Simulation summary

1. BN [F-43m], Si on B's site next to a vacancy of N, in its lowest form at each charge: HSE (remark: not checked against measurements) (+2/+1) level relative to the valence band maximum 2.57 eV, pressure coefficient of ε(+2/+1) − E_V -8 meV/GPa, d[E_C − ε(+2/+1)]/dP 11 meV/GPa
2. alpha-quartz SiO2 [P3_221, #154], Mg_Si–Sn_Si complex, lowest-energy configuration for each charge state: HSE (remark: not checked against measurements) (-1/-2) level relative to the valence band maximum 3.23 eV, pressure coefficient of ε(-1/-2) − E_V 65 meV/GPa, d[E_C − ε(-1/-2)]/dP 40 meV/GPa
3. TiZrPb2O6 [R3m, #160], Co_Ti: r2SCAN with HSE06 band edges (remark: less sure for a partly filled d or f shell; the host's gap is unsure; this method missed its lab check) (+1/0) level relative to the valence band maximum 0.60 eV, (+1/0) level's depth below the conduction band minimum 3.27 eV, (0/-1) level relative to the valence band maximum 0.88 eV, (0/-1) level's depth below the conduction band minimum 3.00 eV, (-1/-2) level relative to the valence band maximum 2.02 eV, (-1/-2) level's depth below the conduction band minimum 1.86 eV
4. orthorhombic Ta2Bi2SrO9 [Cmc2_1, #36], K_i: r2SCAN with HSE06 band edges + a hydrogenic model with r2SCAN's band mass (remark: a lower state may be missing; the host's gap is unsure) (+1/0) level relative to the valence band maximum 3.77 eV, (+1/0) level's depth below the conduction band minimum 0.00 eV
5. Sb_S in free-standing monolayer 1T-ZrS2: r2SCAN+rVV10 (remark: such values missed their lab check) (0/-1) level relative to the valence band maximum 1.10 eV, (0/-1) level's depth below the conduction band minimum 0.44 eV, ε(0/-1) − E_vac -5.70 eV
6. AlInP2 [P-4m2, #115], Ce_Al: r2SCAN with HSE06 band edges (remark: less sure for a partly filled d or f shell; not checked against measurements) (+1/0) level relative to the valence band maximum 0.36 eV, (+1/0) level's depth below the conduction band minimum 1.91 eV
7. cubic Y2O3, Ni_i: G0W0@r2SCAN + r2SCAN relaxation energies (remark: a lower state may be missing; less sure for a partly filled d or f shell; the carriers may be the host's own; a charge may not be stable; the host's gap may be too narrow; not converged with the cell's size; not checked against measurements) (0/-1) level relative to the valence band maximum 5.70 eV
8. monoclinic ZrO2, Pt_Zr, net magnetization 1 μB (q = -1), 0 μB (q = -2), metastable geometry for q = -2: DD-r2SCAN (remark: one charge is never the lowest (negative U)) (-1/-2) level relative to the valence band maximum 4.23 eV, (-1/-2) level's depth below the conduction band minimum 1.78 eV
9. beta-Ga2O3, Be_Ga–Si_Ga complex, lowest-energy configuration for each charge state: HSE (remark: its two charges lie on unlike sites or axes; not checked against measurements) (+1/0) level relative to the valence band maximum 0.84 eV, pressure coefficient of ε(+1/0) − E_V -11 meV/GPa, d[E_C − ε(+1/0)]/dP 58 meV/GPa
10. MgZnSe2 [P-4m2], Sc on Mg's site, an ordered alloy: r2SCAN+rVV10 with HSE06 band edges + a polaron self-interaction correction (remark: less sure for a partly filled d or f shell; the host's gap may be too narrow; this method missed its lab check) (+1/0) level relative to the valence band maximum 2.47 eV, (+1/0) level's depth below the conduction band minimum 0.47 eV
11. sapphire (Al2O3), Ge_Al–La_Al complex, lowest-energy configuration for each charge state: HSE (remark: not checked against measurements) (+2/+1) level relative to the valence band maximum 0.50 eV, pressure coefficient of ε(+2/+1) − E_V -7 meV/GPa, d[E_C − ε(+2/+1)]/dP 58 meV/GPa
12. zinc-blende CdTe [F-43m, #216], F_Te–V_Cd complex, lowest-energy configuration for each charge state: HSE (remark: not checked against measurements) (+1/-1) level relative to the valence band maximum 0.35 eV, pressure coefficient of ε(+1/-1) − E_V -80 meV/GPa, d[E_C − ε(+1/-1)]/dP 166 meV/GPa
13. monoclinic HfO2, N_O–N_O complex, at O sites with 4 Hf neighbors (average 2.20 Å) and 4 Hf neighbors (average 2.20 Å), spin moment 0 μB in the 0 charge state and 1 μB in the -1 charge state, with the 0 charge state in a metastable structure: HISS (remark: one charge is never the lowest (negative U); this method missed its lab check) (0/-1) level relative to the valence band maximum 3.35 eV, (0/-1) level's depth below the conduction band minimum 3.22 eV
14. zinc-blende GaAs, V_As–H_i complex, net magnetization 0 μB (q = +2), 1 μB (q = +1), metastable geometry for q = +1: DD-r2SCAN (remark: one charge is never the lowest (negative U)) (+2/+1) level relative to the valence band maximum 0.74 eV, (+2/+1) level's depth below the conduction band minimum 0.61 eV
15. AlIn3As4 [P-43m, #215], Ar_i, atomically ordered alloy: G0W0@r2SCAN + r2SCAN+rVV10 relaxation energies (remark: the carriers may be the host's own; a charge may not be stable; a lower state may be missing; spin-orbit coupling matters here, and is left out; not converged with the cell's size; not checked against measurements) (+2/0) level relative to the valence band maximum 0.19 eV
16. 4H-SiC [P6_3mc, #186], Be_Si–F_i complex, lowest-energy configuration for each charge state: HSE (remark: the pair may not be bound; its two charges lie on unlike sites or axes; not checked against measurements) (-1/-3) level relative to the valence band maximum 2.80 eV, pressure coefficient of ε(-1/-3) − E_V 3 meV/GPa, d[E_C − ε(-1/-3)]/dP -1 meV/GPa
17. bixbyite In2O3, Mg_In–V_In complex, at In sites with 6 O neighbors (average 2.18 Å) and 6 O neighbors (average 2.19 Å), spin moment 0 μB in the -2 charge state and 1 μB in the -3 charge state, with the -2 charge state in a metastable structure: DD-r2SCAN (remark: one charge is never the lowest (negative U); the pair isn't bound at some charges) (-2/-3) level relative to the valence band maximum 2.51 eV, (-2/-3) level's depth below the conduction band minimum 1.01 eV
18. wurtzite GaN [P6_3mc, #186], Li_Ga–F_i complex, total spin moment of 0 μB in the +1 charge state and 1 μB in the 0 charge state: r²SCAN (remark: the same atoms are lower as another defect; the spin is unsure; may be a broken-symmetry spin state; one charge would lose its carrier to a band; this method missed its lab check) (+1/0) level relative to the valence band maximum -0.05 eV, (+1/0) level's depth below the conduction band minimum 2.42 eV
19. cubic GaP, Ba_Ga: DD-RSH-CAM (remark: not converged with the cell's size; this method missed its lab check) (+1/0) level relative to the valence band maximum 0.63 eV, (+1/0) level's depth below the conduction band minimum 1.68 eV
20. c-Si, Sb_Si–Te_Si complex, lowest-energy configuration for each charge state: HSE (remark: the pair may not be bound) (+2/+1) level relative to the valence band maximum 0.24 eV, pressure coefficient of ε(+2/+1) − E_V -11 meV/GPa, d[E_C − ε(+2/+1)]/dP -7 meV/GPa
21. zinc-blende ZnS [F-43m, #216], S_Zn, total spin moment of 0 μB in the +2 charge state and 1 μB in the +1 charge state: DD-r2SCAN (remark: the spin is unsure) (+2/+1) level relative to the valence band maximum 0.38 eV, (+2/+1) level's depth below the conduction band minimum 3.55 eV
22. hexagonal La2O3 [P-3m1], C on La's site, net spin 1 μB at charge -2 and 2 μB at charge -3, in a metastable form at charge -3: DD-r2SCAN (remark: it has rearranged away from the named sites; one charge is never the lowest (negative U); the same atoms are lower as another defect; the host itself traps this carrier about as well) (-2/-3) level relative to the valence band maximum 5.40 eV, (-2/-3) level's depth below the conduction band minimum 0.63 eV
23. densified glassy SiO2 with a single Ni interstitial, lowest-energy site per supercell, averaged over supercells: DD-PBE0 on r2SCAN geometries (remark: not checked against measurements; the glass is a bond-switching model; this method may prefer other sites) (+1/0) level relative to the valence band maximum 6.68 eV, (0/-1) level relative to the valence band maximum 7.30 eV
24. In4AsP3 [P-43m, #215], I_P, atomically ordered alloy: r2SCAN+rVV10 with HSE06 band edges + a hydrogenic model with r2SCAN's band mass (+2/+1) level relative to the valence band maximum 1.12 eV, (+2/+1) level's depth below the conduction band minimum 0.03 eV, (+1/0) level relative to the valence band maximum 1.14 eV, (+1/0) level's depth below the conduction band minimum 0.01 eV
25. alpha-GeSe [Pnma], Ta on Ge's site: DD-RSH-CAM (remark: spin-orbit coupling matters here, and is left out; less sure for a partly filled d or f shell; a charge may not be stable) (+3/+2) level relative to the valence band maximum 0.25 eV, (+2/+1) level relative to the valence band maximum 0.40 eV
26. periclase (MgO), Li_Mg, total spin moment of 1 μB in the 0 charge state and 0 μB in the -1 charge state: DD-r2SCAN (0/-1) level relative to the valence band maximum 1.43 eV, (0/-1) level's depth below the conduction band minimum 7.19 eV; vs measured: MgO (Fm-3m): defect level above the valence band 0.6 eV (for Li, acceptor on Mg site, hole release energy), defect level above the valence band 0.69 eV (single crystal, for Li, acceptor, Li on Mg site, [Li]0 to [Li]- + hole, thermal activation energy of relaxation, thermally stimulated depolarization)
27. rhombohedral TiBaO3, Ag_Ti: DD-RSH-CAM (remark: less sure for a partly filled d or f shell) (-1/-2) level relative to the valence band maximum 1.57 eV, (-1/-2) level's depth below the conduction band minimum 3.62 eV, (-2/-3) level relative to the valence band maximum 2.30 eV, (-2/-3) level's depth below the conduction band minimum 2.90 eV
28. rhombohedral AlLaO3 [R-3c, #167], V_La, total spin moment of 2 μB in the -1 charge state and 1 μB in the -2 charge state: HISS (remark: this method missed its lab check) (-1/-2) level relative to the valence band maximum 1.11 eV, (-1/-2) level's depth below the conduction band minimum 5.05 eV
29. ZrHfO4 [P-1, #2], Co_Zr, atomically ordered alloy: HSE (remark: less sure for a partly filled d or f shell; the host's gap may be too narrow; this method missed its lab check) (-1/-2) level relative to the valence band maximum 2.11 eV, (-1/-2) level's depth below the conduction band minimum 3.34 eV
30. trigonal YOF, As_F: r2SCAN with HSE06 band edges (remark: an unsure finite-size correction; the host's gap may be too narrow) (+6/+4) level relative to the valence band maximum 1.50 eV, (+6/+4) level's depth below the conduction band minimum 5.14 eV
31. BiSbTe3 [P2/m, #10], O_i, atomically ordered alloy: r2SCAN+rVV10 with HSE06 band edges (remark: an unsure finite-size correction; a lower state may be missing; spin-orbit coupling matters here, and is left out; this method missed its lab check) (0/-2) level relative to the valence band maximum 0.27 eV, (0/-2) level's depth below the conduction band minimum 0.34 eV
32. cubic BAs, Be_B–V_B complex, lowest-energy configuration for each charge state: HSEsol (remark: the spin is unsure; the pair may not be bound; not checked against measurements) (-1/-2) level relative to the valence band maximum 1.03 eV, pressure coefficient of ε(-1/-2) − E_V -3 meV/GPa, d[E_C − ε(-1/-2)]/dP -4 meV/GPa